Calculated properties

r²SCAN+rVV10 run on amorphous Si3N4 with 4.3 NH2 and 4.3 NH per nm², reaction [C2H4S2]H* + MoCl5 → [C2H4S2]MoCl4* + HCl at a full inhibitor layer of 1,2-ethanedithiol (bound by ethanedithiol + NH2* → C2H5S2* + NH3; 3.4 per nm²), less one molecule per cell,, 1.16 nm² cell (remark: one patch of a glass that a learned potential made; the reference layer relaxed to a lower form; the slab has a lower form) finished: Bader charge of the reacting S atom at the transition state = -0.32 e, Bader charge of the reacting H atom at the transition state = 0.33 e, Bader charge of the reacting Mo atom at the transition state = 1.97 e, Bader charge of the reacting Cl atom at the transition state = -0.47 e
r2SCAN run on CuAl₂ (copper dialuminide) [I4/mcm], iodine at an interstitial site (Iᵢ), most favorable site, I coordination: 8 Al + 4 Cu, host Al off-lattice finished: vibrational energy ħω of I in the fixed host (lowest of three modes) = 17 meV, vibrational energy ħω of I in the fixed host (middle of three modes) = 19 meV, vibrational energy ħω of I in the fixed host (highest of three modes) = 19 meV
r²SCAN+rVV10 run on lone Ag atom on free-standing graphene with a triangular tetravacancy (central C and its three neighbours missing) singly H-terminated at its 6 rim sites, at the site where it adsorbs finished: Bader charge of Ag = 0.42 e, Hirshfeld moment of Ag = 0.03 μB, net spin moment = 1 μB, shortest Ag-C distance = 2.30 Å
harmonic transition-state theory on optB88-vdW//rev-vdW-DF2 run on the reaction CH3CH(CH3)NC(CH3)NC(CH2)CH3* → CH3C(CH2)NC(CH3)NC(CH3)CH3* + H* on Ni-terminated δ-Ni2Si(100) (axes b < a < c) (remark: the same calculation in rev-vdW-DF2 missed its lab check on barriers) finished: log10 of the forward rate constant in s⁻¹ (200 °C) = 3.1, log10 of the forward rate constant in s⁻¹ (300 °C) = 4.8, log10 of the forward rate constant in s⁻¹ (400 °C) = 6.1, log10 of the backward rate constant in s⁻¹ (300 °C, per site at unit coverages) = 7.4
HSE06 on r²SCAN+rVV10 geometries run on 2H-phase MoSe₂ (P63/mmc) with 12.5% substitution of Nb for Mo (dopant density 2.0×10²¹ cm⁻³), layered crystal in bulk form, neutral dopant superlattice, r2SCAN+rVV10 cell parameters of the undoped host, SOC excluded (remark: not checked against measurements) finished: Fermi level below the valence band edge (undoped host with as many holes in rigid bands) = 0.461 eV, density of states at the Fermi level (undoped host with as many holes in rigid bands) = 1.3e+22 per eV per cm³
r2SCAN run on Ir (iridium) [Fm3̄m], oxygen at an interstitial site (Oᵢ), lowest-energy site, O coordinated by 4 Ir finished: Bader charge of O = -0.89 e, Bader volume of O = 6.9 Å³
rev-vdW-DF2//r²SCAN+rVV10 run on fluorinated (1̄11) facet of m-ZrO₂ carrying 18.0 F per square nanometre, reaction Zr* + 4 F* + 3 SiCl4(g) → Zr vacancy + ZrFCl3(g) + 3 SiFCl3(g) at a top Zr atom (originally bonded to already come out onto the surface, 6.4 Å from its site, and has 6 F), rebuilt surface, 1.33 nm² simulation cell (remark: r2SCAN+rVV10 missed its lab check on which materials etch; the surface has many rebuilt forms, and lower ones may exist; the surface is metastable, as it has a lower form) finished: overall reaction energy per atom removed = 1.25 eV
PBE0-D3(BJ)//ωB97X-D3(BJ) run on the gas-phase reaction Hf(CH3)2Cp2 + cyclo[NHSiH2NHSiH2] → Hf(cyclo[NSiH2NHSiH2])(CH3)2Cp + CpH, second reactant: a molecular model of a silazane ring of two Si; surface modeled: silicon nitride (remark: not checked against measurements; a structure keeps a stray imaginary mode) finished: reaction enthalpy at 298 K = 56.8 kJ/mol
PBEsol on rescaled r²SCAN geometries (VASP) run on Ge (germanium) [Fd3̄m], interstitial O at the extrinsic stacking fault on (111), net charge 0 e (remark: not checked against measurements) finished: segregation energy (on the lowest site in or beside the fault, negative if bound) = -0.078 eV
r²SCAN+rVV10//rev-vdW-DF2 run on cyclo[C(O)CCCHCHCHCHCH]_ad → CCCHCHCHCHCHCO_ad on the (111) surface of Cu (remark: the same calculation in rev-vdW-DF2 missed its lab check; a lower path, on which other bonds change too, may exist) finished: activation barrier from the adsorbed reactant = 1.48 eV
ωB97M-V/SMD//B3LYP-D4 with 12 explicit outer waters and a learned potential's vibrations run on the aqueous conversion of [Cu(C3H2O4)(H2O)2]⁻ (T-shaped, singlet, ligand bound by 1 carboxyl O) to [Cu(C3H2O4)(H2O)]⁻ (T-shaped, singlet, ligand bound by 2 carboxyl O), balanced by liquid water; ligand, in any protonation state: malonate (remark: not checked against measurements; unsure by about 10 kJ/mol) finished: standard Gibbs energy change at 25 °C = 10.0 kJ/mol
HSE06//r²SCAN+rVV10 run on rearranged form of amorphous InGaZnO4 with OH, surface area of 1.16 nm² per cell (remark: one patch of a glass that a learned potential made) finished: highest occupied level of the slab's upper half (relative to vacuum) = -7.24 eV, lowest unoccupied level of the slab's upper half (relative to vacuum) = -3.91 eV
ωB97M-V/SMD//B3LYP-D4 run on first transition state in the aqueous cleavage of the Al-O bond of Al(OH)2(H2O)-OSi(OH)3 (a cluster model of a silicate of Al) by Cl⁻, 3 further explicit waters, etchant at 1 mol/L, a path on which the metal first binds the new group; at this point: Al-Cl forms and H transfer finished: Al-O Wiberg bond order (bond to the leaving group) = 0.38, intrinsic atomic orbital charge on the central Al = 1.38 e, intrinsic atomic orbital charge on the leaving O = -0.97 e, Al-Cl Wiberg bond order (forming bond) = 0.42
transition-state theory on RPBE//r²SCAN+rVV10 run on amorphous SiO2 with 4.1 OH per nm², reaction O-H* + O-SiH2(NEt2)* → (O)2SiH2* + HNEt2 (later ligand exchange; following O-H* + SiH2(NEt2)2 → O-SiH2(NEt2)* + HNEt2; the grafted Si is bonded to one O of the surface), 1.45 nm² cell (remark: r2SCAN+rVV10 missed its lab check on barriers; may be largely strain; one patch of a glass that a learned potential made) finished: log10 of the rate constant of crossing the barrier in s⁻¹ (100 °C) = 5.0, log10 of the rate constant of crossing the barrier in s⁻¹ (200 °C) = 6.6, log10 of the rate constant of crossing the barrier in s⁻¹ (300 °C) = 7.6, log10 of the rate constant of crossing the barrier in s⁻¹ (400 °C) = 8.2
r²SCAN+rVV10 run on clean Ru(0001), reaction Hf(OtBu)4 → Hf(OtBu)3* + OtBu* (Hf(OtBu)4 = tetrakis(tert-butoxo)hafnium) at a full inhibitor layer of (dimethylamino)trimethylsilane (bound by SiMe3(NMe2) → SiC5H14N* + ½ H2; 1.9 per nm²), less one molecule per cell,, A = 1.57 nm² per cell (remark: not checked against measurements) finished: reaction energy (from the separated reactants to the adsorbed products) = -0.45 eV
scalar-relativistic CCSD(T) run on pair of neutral Cs and Hf atoms in vacuum, lowest electronic state found, relative to the separated-atom limit (remark: not checked against measurements) finished: interaction energy (0.4 Å apart) = 8460.2 eV, interaction energy (0.8 Å apart) = 777.2 eV, interaction energy (0.9 Å apart) = 485.7 eV, interaction energy (1 Å apart) = 315.1 eV, interaction energy (1.1 Å apart) = 208.7 eV
r²SCAN+rVV10//rev-vdW-DF2 run on MoBr₄(ads) → MoBr₃(ads) + Br(ads) on Mo(110) at an I precoverage of 5.3 nm⁻², in-plane cell area 1.12 nm² (remark: the same calculation in rev-vdW-DF2 missed its lab check on clean surfaces' barriers; the layer rearranges into a higher form than its reference, and a lower one may exist; the barrier may be too high, as the path starts above the reactants' lowest state; the barrier may be too low, as DFT didn't follow the whole path) finished: activation barrier from the adsorbed reactant = 1.52 eV, reverse activation barrier from the separately adsorbed products = 2.17 eV
scalar-relativistic ωB97M-V run on pair of neutral C and Ne atoms in vacuum, lowest state found, head-on (180° c.m. scattering), c.m. energies (remark: not checked against measurements) finished: distance of closest approach (at 1 eV) = 1.644 Å, distance of closest approach (at 3 eV) = 1.341 Å, distance of closest approach (at 10 eV) = 1.030 Å, distance of closest approach (at 30 eV) = 0.806 Å, distance of closest approach (at 100 eV) = 0.594 Å, distance of closest approach (at 300 eV) = 0.4197 Å
r²SCAN with HSE06 band edges run on corundum (aluminum(III) oxide), silicon on the oxygen site (SiO) (remark: an unsure finite-size correction) finished: zero phonon line (hole capture at charge +3) = 4.36 eV, relaxation energy (hole capture at charge +3) = 1.34 eV, mean phonon energy (hole capture at charge +3) = 83 meV, lower bound on the Huang Rhys factor (hole capture at charge +3) = 16.2, classical barrier to nonradiative capture (hole capture at charge +3) = 1.70 eV, emission width at 300 K (hole capture at charge +3) = 0.82 eV
r²SCAN-D4//ωB97X-D3(BJ) run on gaseous TaCl(NMe2), name: chloro(dimethylamido)tantalum (remark: a ground state's spin is unsure) finished: electronic energy of the quartet relative to the doublet = -0.02 eV
HISS run on Sn on In's site near the interface of amorphous HfO2 on amorphous In3GaZn2O8, 3.1 Å into the amorphous In3GaZn2O8 from interface 1 (remark: one site in one model; shallow levels aren't counted) finished: stable charge across the gap of amorphous In3GaZn2O8 = 1 e
DD-PBE0 run on F on O's site in amorphous In-Ga-Zn oxide (In:Ga:Zn = 5:1:3), at an O site originally bonded to Zn at 1.99 Å, In at 2.08 Å, Zn at 2.12 Å, In at 2.19 Å, Fermi level at the conduction band minimum, against ½F2 and ½O2 (remark: a learned potential made the glass; not checked against measurements; one site in one model; may include the glass's own relaxation) finished: formation energy (charge +1) = -0.72 eV, formation energy (charge -1) = 0.28 eV
RPBE-D3//r²SCAN+rVV10 run on SiF₄ on clean Si₀.₅Ge₀.₅(100)-p(2×2) with buckled dimers, molecularly adsorbed at 0.82 per nm² (remark: the same calculation in r2SCAN+rVV10 missed its lab check; one random arrangement of the alloy; at best metastable, as a reacted form is lower in r2SCAN+rVV10) finished: adsorption energy (negative if bound) = -0.24 eV
transition-state theory on r²SCAN+rVV10 run on clean W(110), bis(cyclopentadienyl)dimethylhafnium adsorbed on a full inhibitor layer of butylphosphonic acid (bound by BuPO3H2 → PC4H10O3* + ½ H2; 5.4 per nm²), A = 1.48 nm² per cell (remark: not checked against measurements; with estimated vibrations) finished: Arrhenius activation energy of molecular desorption (250 °C) = 0.50 eV, log10 of the prefactor of molecular desorption in s⁻¹ (250 °C) = 17.8, log10 of the rate constant of molecular desorption in s⁻¹ (150 °C) = 11.9, log10 of the rate constant of molecular desorption in s⁻¹ (250 °C) = 13.0
r2SCAN run on interstitial H atom in the vicinity of the a-Al₂O₃/a-InGaZn₄O₇ interface, within amorphous InGaZn₄O₇, 3.9 Å off interface 2, attached to 1 O in charge state q = +1, to 1 In and 1 Zn in charge state q = -1 (remark: one site in one model; one charge is only metastable; includes a wider rearrangement of the stack; its depth differs with its charge; the same calculation in HSE06 missed its lab check) finished: transition level above valence band of amorphous InGaZn4O7 (+1/0) = 3.63 eV
B2GP-PLYP-D3(BJ)//ωB97X-D3(BJ) run on gaseous IrF2⁻, triplet, anion of: iridium difluoride (remark: the singlet is spin-contaminated, so the true gap is probably about twice this) finished: electronic energy of the singlet relative to the triplet = 0.45 eV
LC-ωPBE-D3(BJ)/SMD//B3LYP-D4 run on HF₂⁻-induced splitting of Ge(SiH₃)(OH)₂-SiH₃ (SiGe model cluster) at its Ge–Si bond under aqueous conditions, 1 further explicit water, etchant at 1 mol/L, associative path (remark: this method missed its lab check; no saddle was found, so a constrained structure stands in for it; with so few waters the separated reactants lie too high, so the etchant seems too reactive) finished: Gibbs energy of the second transition state relative to the separated reactants (Ge-Si breaks, 25 °C) = 149.9 kJ/mol
PBEsol on r²SCAN geometries run on BP [F-43m], inclusion of four hexagonally stacked layers on (111), both faces together (remark: not checked against measurements) finished: fault energy = 117 mJ/m²
r2SCAN run on monoclinic hafnium(IV) oxide [P2₁/c], migration of the copper interstitial, path: the lowest for long-range travel within one plane, charge +1 (remark: not checked against measurements) finished: lowest principal value of the saddle's elastic dipole less the ground state's orientation average (positive if it expands the crystal) = -2.1 eV, middle principal value of the saddle's elastic dipole less the ground state's orientation average (positive if it expands the crystal) = 13.9 eV, highest principal value of the saddle's elastic dipole less the ground state's orientation average (positive if it expands the crystal) = 17.7 eV
rev-vdW-DF2 run on isolated Cu adatom on the bare RuAl(110) surface (remark: the same calculation in r2SCAN+rVV10 missed its lab check on metal adatoms) finished: adsorption energy from the free atom (negative if bound) = -3.158 eV
r2SCAN run on amorphous InGaZnO_x (In/Ga/Zn molar ratio 10/1/1), O atom (bonded to 3 In and 1 Ga; 3.24 Å from the defect) at interstitial H (charge -1; as H on metal; nearest metals In at 2.0 Å, In at 2.0 Å, In at 2.5 Å, In at 3.0 Å and Zn at 3.1 Å) (remark: such values missed their lab check; a learned potential made the glass; usually not the lowest form at this charge) finished: quadrupole coupling C_Q of ¹⁷O = 2.06 MHz, field-gradient asymmetry η = 0.63
r²SCAN-D4//PBE0-D3(BJ) run on gas-phase reaction CrO3 → CrO2 + O (remark: not checked against measurements) finished: bond dissociation enthalpy at 298 K = 486.7 kJ/mol